Calculated properties

Task: estimate the PBEsol on r²SCAN+rVV10 geometries result for Al in place of Hf paired with a vacancy of O at the head-to-tail 90° domain wall on (011) in polar orthorhombic (Pca21) HfO2 (a twin that exchanges b and c, by the operation (a,c,b), charge +1, defect at (0, 0, 0) and (0.25, -0.25, -0.25) of the non-polar parent's cell, 3-fold O site, one defect per 74 Å² of wall) (remark: not checked against measurements; the periodic cell distorts the wall's potential step; uncorrected for its images' field, which can attract the wall).
Answer: size of its energy difference between the two domains 0.000 eV

Q: What does r²SCAN on r²SCAN+rVV10 geometries give for Al in place of Zr paired with a vacancy of O at the 180° domain wall on (010) in polar orthorhombic (Pca21) ZrO2 (with the tetragonal pattern kept and the polar layers in register, charge +1, defect at (0, 0, 0) and (-0.25, -0.25, 0.25) of the non-polar parent's cell, 3-fold O site, one defect per 54 Å² of wall) (remark: not checked against measurements; uncorrected for its images' field, which can attract the wall)?
A: The size of its energy difference between the two domains is 0.150 eV.

Task: estimate the LDA on r²SCAN+rVV10 geometries result for paired La_Zr and V_O at the 180° DW on (100) in o-ZrO$_2$ (Pca2_1) (DW with no tetragonal-mode reversal or polar-layer shift, charge state +1, complex at (0, 0, 0) and (0.25, -0.25, 0.25) of the nonpolar parent, 3-coordinate O site, 51 Å² of DW per complex) (remark: not checked against measurements; the defect changes its form as the wall passes; the defect's form is only metastable; uncorrected for its images' field, which can attract the wall).
Answer: size of its energy difference between the two domains 0.483 eV

Q: What does PBEsol on r²SCAN+rVV10 geometries give for Y in place of Zr paired with a vacancy of O at the 180° domain wall on (010) in polar orthorhombic (Pca21) ZrO2 (with the tetragonal pattern kept and the polar layers in register, charge +1, defect at (0, 0, 0) and (0.25, -0.25, 0.25) of the non-polar parent's cell, 3-fold O site, one defect per 54 Å² of wall) (remark: not checked against measurements; the defect's form is only metastable; uncorrected for its images' field, which can attract the wall)?
A: The size of its energy difference between the two domains is 0.048 eV.

Q: What does HSE06 on r²SCAN+rVV10 geometries give for Si-for-Hf substitution at the (100)-plane 180° ferroelectric domain wall in o-phase (Pca2_1) HfO$_2$ (DW type: tetragonal pattern conserved with no polar-layer offset, charge: 0, defect position in nonpolar parent cell: (0, 0, 0), DW area per defect: 51 Å²) (remark: not checked against measurements)?
A: The size of its energy difference between the two domains is 0.006 eV.

Q: What does r²SCAN+rVV10 give for Gd in place of Hf at the 180° domain wall on (100) in polar orthorhombic (Pca21) HfO2 (with the tetragonal pattern kept and the polar layers in register, charge -1, defect at (0, 0, 0) of the non-polar parent's cell, one defect per 51 Å² of wall) (remark: not checked against measurements; uncorrected for its images' field, which can attract the wall)?
A: The size of its energy difference between the two domains is 0.005 eV.

Task: estimate the LDA on r²SCAN+rVV10 geometries result for Gd-for-Hf substitution at the (010)-plane 180° ferroelectric domain wall in o-phase (Pca2_1) Hf$_{0.5}$Zr$_{0.5}$O$_2$ (no reversal of the tetragonal pattern, no shift between polar layers, [001]-ordered alternating cation planes, defect charge -1 e, site (0, 0, 0) in the nonpolar parent cell, areal defect density on the wall 1/(53 Å²)) (remark: not checked against measurements; uncorrected for its images' field, which can attract the wall).
Answer: size of its energy difference between the two domains 0.000 eV

Q: What does r²SCAN on r²SCAN+rVV10 geometries give for paired La_Hf and V_O at the 180° DW on (100) in o-HfO$_2$ (Pca2_1) (with the tetragonal pattern reversed and the polar layers in register, charge +1, defect at (0, 0, 0) and (0.25, -0.25, -0.25) of the non-polar parent's cell, 3-fold O site, one defect per 51 Å² of wall) (remark: not checked against measurements; uncorrected for its images' field, which can attract the wall)?
A: The size of its energy difference between the two domains is 0.225 eV.

Task: estimate the r²SCAN on r²SCAN+rVV10 geometries result for paired Y_Hf and V_O at the 180° DW on (100) in o-Hf$_{0.5}$Zr$_{0.5}$O$_2$ (Pca2_1) (flipped tetragonal pattern, in-register polar layers, cation layers alternate along c, pair at (0, 0, 0) and (-0.25, -0.25, -0.25) of nonpolar parent cell, total charge +1, O site CN 3, DW area 51 Å²/pair) (remark: not checked against measurements; uncorrected for its images' field, which can attract the wall; the defect changes its form as the wall passes).
Answer: size of its energy difference between the two domains 0.761 eV

Q: What does r²SCAN+rVV10 give for an interstitial O at the 180° domain wall on (010) in polar orthorhombic (Pca21) Hf0.5Zr0.5O2 (tetragonal mode flipped at the wall with zero polar-layer shift (local Pbca stacking), (001)-layered cations, defect charge -2, located at (0, 0, 0.5) of the nonpolar prototype cell, areal defect density 1/(53 Å²)) (remark: not checked against measurements; the defect partly reverses its neighbours; the defect changes its form as the wall passes; uncorrected for its images' field, which can attract the wall)?
A: The size of its energy difference between the two domains is 0.000 eV.

Task: estimate the PBEsol on r²SCAN+rVV10 geometries result for a missing O atom at the (100) 180° domain wall of ferroelectric orthorhombic HfO$_2$ (space group Pca2₁) (with the tetragonal pattern reversed and the polar layers in register, charge +1, defect at (0.25, 0.75, 0.25) of the non-polar parent's cell, 3-fold O site, one defect per 51 Å² of wall) (remark: not checked against measurements; uncorrected for its images' field, which can attract the wall).
Answer: size of its energy difference between the two domains 0.001 eV

Q: What does r²SCAN on r²SCAN+rVV10 geometries give for Sr-for-Hf substitution at the (010)-plane 180° ferroelectric domain wall in o-phase (Pca2_1) Hf$_{0.5}$Zr$_{0.5}$O$_2$ (no reversal of the tetragonal pattern, no shift between polar layers, [001]-ordered alternating cation planes, defect charge -2 e, site (0, 0, 0) in the nonpolar parent cell, areal defect density on the wall 1/(53 Å²)) (remark: not checked against measurements; uncorrected for its images' field, which can attract the wall)?
A: The size of its energy difference between the two domains is 0.001 eV.

Task: estimate the LDA on r²SCAN+rVV10 geometries result for a protonic defect bonded to O at the (010) 180° domain wall of ferroelectric orthorhombic HfO$_2$ (space group Pca2₁) (Pbca-like boundary, tetragonal distortion in antiphase, polar layers in registry, net defect charge +1 e, at reduced coordinates (0.25, 0.25, 0.25) of the nonpolar parent phase, 4-fold O site, one defect every 53 Å² of boundary) (remark: not checked against measurements; the proton changes its anion as the wall passes; uncorrected for its images' field, which can attract the wall).
Answer: size of its energy difference between the two domains 0.001 eV

Task: estimate the PBEsol on r²SCAN+rVV10 geometries result for Y-for-Al substitution at the (21-30) 180° domain wall of wurtzite-structure AlN (IDB*, 1 kink/2½ cells, kinks shift with the DW step, ε$_{biaxial}$ = -2% ⊥ polar axis, q = 0, 1 defect/81 Å² of DW) (remark: not checked against measurements).
Answer: size of its energy difference between the two domains 0.000 eV

Q: What does r²SCAN+rVV10 give for La-for-Hf substitution at the (010)-plane 180° ferroelectric domain wall in o-phase (Pca2_1) Hf$_{0.5}$Zr$_{0.5}$O$_2$ (no reversal of the tetragonal pattern, no shift between polar layers, [001]-ordered alternating cation planes, defect charge -1 e, site (0, 0, 0) in the nonpolar parent cell, areal defect density on the wall 1/(53 Å²)) (remark: not checked against measurements; uncorrected for its images' field, which can attract the wall)?
A: The size of its energy difference between the two domains is 0.000 eV.

Task: estimate the PBEsol on r²SCAN+rVV10 geometries result for paired Si_Hf and V_O at the 180° DW on (010) in o-Hf$_{0.5}$Zr$_{0.5}$O$_2$ (Pca2_1) (DW with tetragonal motif retained and polar layers lined up, [001] layered cation order, net defect charge 0 e, frac. coords (0, 0, 0) and (0.25, -0.25, 0.25) in the nonpolar parent, O site (CN 3), 53 Å² of DW per defect) (remark: not checked against measurements; the defect partly reverses its neighbours).
Answer: size of its energy difference between the two domains 0.344 eV

Task: estimate the PBEsol on r²SCAN+rVV10 geometries result for Sr in place of Hf paired with a vacancy of O at the 180° domain wall on (010) in polar orthorhombic (Pca21) HfO2 (with the tetragonal pattern kept and the polar layers in register, charge 0, defect at (0, 0, 0) and (0.25, -0.25, 0.25) of the non-polar parent's cell, 3-fold O site, one defect per 53 Å² of wall) (remark: not checked against measurements; the defect partly reverses its neighbours; the defect changes its form as the wall passes).
Answer: size of its energy difference between the two domains 0.878 eV

Q: What does r²SCAN on r²SCAN+rVV10 geometries give for aluminum substituted for hafnium at the head-to-tail 90° domain wall on the (011) plane of Hf$_{0.5}$Zr$_{0.5}$O$_2$ (space group Pca2_1) (a twin that exchanges b and c, by the operation (a,c,b), cations ordered in planes that alternate along a, charge -1, defect at (0, 0, 0) of the non-polar parent's cell, one defect per 75 Å² of wall) (remark: not checked against measurements; the periodic cell distorts the wall's potential step; uncorrected for its images' field, which can attract the wall)?
A: The size of its energy difference between the two domains is 0.001 eV.

Q: What does PBEsol on r²SCAN+rVV10 geometries give for Y-for-Hf substitution at the (100)-plane 180° ferroelectric domain wall in o-phase (Pca2_1) HfO$_2$ (DW type: tetragonal pattern conserved with no polar-layer offset, charge: -1, defect position in nonpolar parent cell: (0.5, 0, 0.5), DW area per defect: 51 Å²) (remark: not checked against measurements; uncorrected for its images' field, which can attract the wall)?
A: The size of its energy difference between the two domains is 0.000 eV.

Task: estimate the r²SCAN+rVV10 result for Mg in place of Al at the 180° domain wall on (10-10) in wurtzite AlN (the zigzag inversion boundary IDB*, at -2% biaxial strain across the polar axis, charge -1, one defect per 92 Å² of wall) (remark: not checked against measurements; uncorrected for its images' field, which can attract the wall).
Answer: size of its energy difference between the two domains 0.000 eV

Q: What does HSE06 on r²SCAN+rVV10 geometries give for Ba-for-Al substitution at the (10-10) 180° domain wall of wurtzite-structure AlN (IDB* zigzag inversion boundary, net charge -1 on the defect, defect density on the wall 1 per 93 Å²) (remark: not checked against measurements; uncorrected for its images' field, which can attract the wall)?
A: The size of its energy difference between the two domains is 0.000 eV.

Q: What does r²SCAN on r²SCAN+rVV10 geometries give for nitrogen substituted for oxygen at the head-to-tail 90° domain wall on the (011) plane of Hf$_{0.5}$Zr$_{0.5}$O$_2$ (space group Pca2_1) (a twin that exchanges b and c, by the operation (a,c,b), cations ordered in planes that alternate along a, charge -1, defect at (0.25, 0.75, 0.75) of the non-polar parent's cell, 3-fold O site, one defect per 75 Å² of wall) (remark: not checked against measurements; the periodic cell distorts the wall's potential step; uncorrected for its images' field, which can attract the wall)?
A: The size of its energy difference between the two domains is 0.002 eV.

Task: estimate the r²SCAN on r²SCAN+rVV10 geometries result for N-for-O substitution at the (010)-plane 180° ferroelectric domain wall in o-phase (Pca2_1) HfO$_2$ (tetragonal mode preserved across the wall, polar layers in registry, charge state -1, defect at (0.25, 0.75, 0.25) in the nonpolar parent cell, 3-fold coordinated O site, one defect per 53 Å² of wall) (remark: not checked against measurements; uncorrected for its images' field, which can attract the wall).
Answer: size of its energy difference between the two domains 0.001 eV